DFT results

Crystal, Symmetry, Case, Theory, Remark, Density of states within about 0.4 eV of the Fermi energy [states/eV per atom]
ordered Hf0.25Zr0.75N, P-3m1, -, AM05, -, 0.257
ZrTa3C4, Pm-3m, -, RPBE, -, 0.295
Ge7C, P-3m1, "substitutional B impurity at the C site (BC), with 25% boron", DFT-PBE, -, 0.141
Ta2Pt2S5ClSe2, Cm, dopants on nearby sites, optB88-vdW, "doubtful: the cells may differ in a second way, such as a distortion that only some of them made, so their differences needn't come from the stated change", 0.419
C16 Zr2Ni, -, -, DFT-PBE, -, 1.174
MnFeNi, P3m1, -, DFT (r2SCAN), -, 1.303
GeSb2Te4, R-3m, "substitutional Si impurity at the Sb site (SiSb), substitution level 1/8", DFT-PBEsol, -, 0.413
WMo3Pt2Ag2, Pm, "substitutional Mg impurity at the Ag site (MgAg) (next to 2 Ag, 6 Mo and 4 Pt), with 12.5% magnesium", DFT (r2SCAN), -, 0.753